formula	symmetry	system	method	remark	Seebeck coefficient S at room temperature and doping concentration 1e+18 cm⁻³ [uV/K]	Seebeck coefficient S at room temperature and doping concentration 1e+19 cm⁻³ [uV/K]	Seebeck coefficient S at room temperature and doping concentration 1e+20 cm⁻³ [uV/K]	Seebeck coefficient S at room temperature and doping concentration 1e+21 cm⁻³ [uV/K]
AuSb2S2	P21/m	conduction electrons	r2SCAN+SOC	The undoped crystal's own electrons and holes change the coefficient by 10 μV/K or more up to 10²⁰ per cm³ at 300 K, up to 10²¹ at 600 K and up to 10²¹ at 900 K, and the second set's often at heavier doping and lower temperature too. Those values, of which some even have their sign reversed, hang on the overlap, and on giving electrons and holes the same relaxation time. r2SCAN can close a real gap. HSE06 gives these bands no gap	4	4	3	0